First-principles data

Within HSE06 hybrid DFT, a pair made of a substitutional N impurity at the O site and a substitutional Ti impurity at the Hf site in monoclinic HfO$_2$ (charge 0, spin 1/2, on the O site with 3 Hf at a mean 2.08 Å, about C1 symmetry) (remark: this charge is never the stable one) is found to have a net spin on all the Hf atoms of 0.00 electrons, a net spin on all the N atoms of 0.85 electrons, a net spin on all the O atoms of 0.18 electrons and a net spin on all the Ti atoms of -0.03 electrons.